With GGA-PBEsol, we obtain for PbTiO$_3$ [R3m, No. 160] (ε = +2% along [0001], all other strain components zero) a mean nearest-neighbour (NN) spacing of 1.988 Å, a min. O–1NN distance of 1.862 Å and a distance from O to its farthest first-shell neighbor of 2.140 Å.

Calculations on ordered Sc$_{0.25}$Al$_{0.75}$N [P-43m, No. 215] (with the lattice vectors of GaAl$_3$N$_4$) with GGA-PBEsol yield a mean nearest-neighbour (NN) spacing of 1.894 Å and a mean distance d$_{avg}$ of the 4 nearest atoms from the Sc site of 2.008 Å.

Calculations on PbRuO3 [Pm-3m] (on the lattice of BaRuO3) with GGA-PBE yield a mean nearest-neighbour (NN) spacing of 2.190 Å and a mean distance d$_{avg}$ of the 12 nearest atoms from the Pb site of 2.860 Å.

Calculations on zinc-blende CdTe [F-43m] (+1.5% biaxial strain in the (001) plane, other dimensions held) with r²SCAN yield a mean nearest-neighbour (NN) spacing of 2.868 Å, a min. Te–1NN distance of 2.868 Å and a distance from Te to its farthest first-shell neighbor of 2.868 Å.

Calculations on ScN [Fm-3m, No. 225] (with the lattice vectors of InN) with r²SCAN yield a mean nearest-neighbour (NN) spacing of 2.331 Å and a mean distance d$_{avg}$ of the 6 nearest atoms from the Sc site of 2.331 Å.

With GGA-PBE, we obtain for BiMnO$_2$S [P4mm, No. 99] (with the lattice vectors of BiCoO$_2$S) a mean nearest-neighbour (NN) spacing of 2.107 Å and a mean distance d$_{avg}$ of the 5 nearest atoms from the Mn site of 2.013 Å.

Calculations on Y4HfZrO10 [Amm2] (+2.25% biaxial strain in the (100) plane, other dimensions held) with GGA-PBE yield a mean nearest-neighbour (NN) spacing of 2.159 Å, a min. Y–1NN distance of 2.248 Å and a distance from Y to its farthest first-shell neighbor of 2.475 Å.

With GGA-PBEsol, we obtain for ordered Hf$_{0.25}$Zr$_{0.75}$O$_2$ [Pm, No. 6] (+2.4% biaxial strain in (001), no Poisson relaxation) a mean nearest-neighbour (NN) spacing of 2.085 Å, a min. Zr–1NN distance of 2.053 Å and a distance from Zr to its farthest first-shell neighbor of 2.281 Å.

Calculations on willemite-II Si$_3$N$_4$ [I-43d, No. 220] (ε = +2% along [001], all other strain components zero) with GGA-PBE yield a mean nearest-neighbour (NN) spacing of 1.765 Å, a min. N–1NN distance of 1.765 Å and a distance from N to its farthest first-shell neighbor of 1.768 Å.

With GGA-PBEsol, we obtain for Na$_2$AuCuO$_4$ [Amm2, No. 38] (remark: doubtful) a mean nearest-neighbour (NN) spacing of 1.983 Å and a length of lattice vector a of 5.647 Å.

With PBE+D3(BJ), we obtain for ordered Hf$_{0.5}$Zr$_{0.5}$S$_2$ [C2/m, No. 12] (+1% biaxial strain in (100), no Poisson relaxation) a mean nearest-neighbour (NN) spacing of 2.547 Å, a min. Hf–1NN distance of 2.542 Å and a distance from Hf to its farthest first-shell neighbor of 2.546 Å.

With r²SCAN, we obtain for HfVNb$_2$N$_4$ [Pmm2, No. 25] (with the lattice vectors of HfTiNb$_2$N$_4$) a mean nearest-neighbour (NN) spacing of 2.176 Å and a mean distance d$_{avg}$ of the 6 nearest atoms from the V site of 2.154 Å.

Calculations on ScAs [Fm-3m] (on the lattice of HoAs) with GGA-PBE yield a mean nearest-neighbour (NN) spacing of 2.915 Å and a mean distance d$_{avg}$ of the 6 nearest atoms from the Sc site of 2.915 Å.

Calculations on ordered InTe$_{0.25}$Se$_{0.25}$S$_{0.5}$ [P3m1, No. 156] with PBE+D3(BJ) yield a mean nearest-neighbour (NN) spacing of 2.649 Å, a length of lattice vector a of 4.032 Å, a unit cell dimension c of 16.64 Å and a mean distance d$_{avg}$ of the 4 nearest atoms from the In site of 2.687 Å.

With GGA-PBEsol, we obtain for Sc2InN3 [C2/m] (+3% shear strain between [001] and [010]) a mean nearest-neighbour (NN) spacing of 2.228 Å, a min. N–1NN distance of 2.193 Å and a distance from N to its farthest first-shell neighbor of 2.326 Å.

With GGA-PBEsol, we obtain for MgLa2Ni2 [P4/mbm] (+2% biaxial strain in the (001) plane, other dimensions held) a mean nearest-neighbour (NN) spacing of 2.832 Å, a min. La–1NN distance of 2.969 Å and a distance from La to its farthest first-shell neighbor of 2.973 Å.

Calculations on FeZnPBr [Pm, No. 6] (+1.6% biaxial strain in (100), no Poisson relaxation) with GGA-PBE yield a mean nearest-neighbour (NN) spacing of 2.465 Å, a min. P–1NN distance of 2.313 Å and a distance from P to its farthest first-shell neighbor of 2.527 Å.

Calculations on Al$_3$PAs$_2$ [Cmc2$_1$, No. 36] (ε = +3% along [010], all other strain components zero) with GGA-PBEsol yield a mean nearest-neighbour (NN) spacing of 2.420 Å, a min. P–1NN distance of 2.391 Å and a distance from P to its farthest first-shell neighbor of 2.408 Å.

With GGA-PBEsol, we obtain for SrCd2CO [P3m1] (on the lattice of SrZn2CO) a mean nearest-neighbour (NN) spacing of 2.283 Å and an average first-shell bond length around the Cd site of 2.190 Å.

Calculations on Sc2InGaN4 [P21/m] (-2.4% biaxial strain in the (001) plane, other dimensions held) with GGA-PBEsol yield a mean nearest-neighbour (NN) spacing of 2.158 Å, a min. In–1NN distance of 2.243 Å and a distance from In to its farthest first-shell neighbor of 2.282 Å.

Calculations on an atomically thin sheet of ordered GaTe$_{0.5}$Se$_{0.5}$ (uniaxial strain of +1.5% parallel to the shortest primitive vector) with GGA-PBE yield a mean nearest-neighbour (NN) spacing of 2.540 Å, a geometric thickness (center to center of the outermost atoms) of 4.901 Å, a min. Te–1NN distance of 2.661 Å, a distance from Te to its farthest first-shell neighbor of 2.669 Å and a lateral strain ε$_{lat}$ (in-plane) of -0.336 %.

Calculations on K2TaNbO6 [P4/mmm] (+4.5% uniaxial strain along [100], other dimensions held) with LDA yield a mean nearest-neighbour (NN) spacing of 2.157 Å, a min. O–1NN distance of 1.976 Å and a distance from O to its farthest first-shell neighbor of 2.065 Å.

With GGA-PBE, we obtain for ZrVSi$_2$ [Pmmm, No. 47] (with the lattice vectors of NbVSi$_2$) a mean nearest-neighbour (NN) spacing of 2.555 Å and a mean distance d$_{avg}$ of the 12 nearest atoms from the Zr site of 2.768 Å.

With GGA-PBE, we obtain for a sheet of TlI (+1% biaxial strain in its plane) a mean nearest-neighbour (NN) spacing of 3.324 Å, a geometric thickness (center to center of the outermost atoms) of 3.326 Å, a min. Tl–1NN distance of 3.324 Å and a distance from Tl to its farthest first-shell neighbor of 3.577 Å.

Calculations on BaSrHfPbO6 [Pmm2] (on the lattice of BaSrHfTiO6) with GGA-PBE yield a mean nearest-neighbour (NN) spacing of 2.190 Å and a mean distance d$_{avg}$ of the 5 nearest atoms from the Pb site of 2.070 Å.

With GGA-PBE, we obtain for a sheet of SbVSe4 (remark: not the ground state; doubtful) a mean nearest-neighbour (NN) spacing of 2.569 Å.

Calculations on Zr$_2$CAl MAX phase [P6$_3$/mmc, No. 194] (with the lattice vectors of Zr$_2$CSn) with r²SCAN yield a mean nearest-neighbour (NN) spacing of 2.514 Å and a mean distance d$_{avg}$ of the 12 nearest atoms from the Al site of 3.236 Å.

Calculations on ordered CdS$_{0.5}$Se$_{0.5}$ [P3m1, No. 156] (ε = +1.5% along [11-20], all other strain components zero) with GGA-PBEsol yield a mean nearest-neighbour (NN) spacing of 2.568 Å, a min. S–1NN distance of 2.531 Å and a distance from S to its farthest first-shell neighbor of 2.561 Å.

With GGA-PBEsol, we obtain for TiAgCoAl [Pmmm, No. 47] (with the lattice vectors of TiRhCoAl) a mean nearest-neighbour (NN) spacing of 2.550 Å and a mean distance d$_{avg}$ of the 8 nearest atoms from the Ag site of 2.565 Å.

With LDA, we obtain for alpha-quartz GeO2 [P3121] (+2.4% biaxial strain in the (0001) plane, other dimensions held) a mean nearest-neighbour (NN) spacing of 1.756 Å, a min. O–1NN distance of 1.756 Å and a distance from O to its farthest first-shell neighbor of 1.762 Å.

With GGA-PBEsol, we obtain for ScAlO3 [R32] (on the lattice of InAlO3) a mean nearest-neighbour (NN) spacing of 1.991 Å and a mean distance d$_{avg}$ of the 6 nearest atoms from the Sc site of 2.137 Å.

With GGA-PBEsol, we obtain for Hg3S2Te [P3m1] (on the lattice of Cd3S2Te) a mean nearest-neighbour (NN) spacing of 2.569 Å and a mean distance d$_{avg}$ of the 4 nearest atoms from the Hg site of 2.627 Å.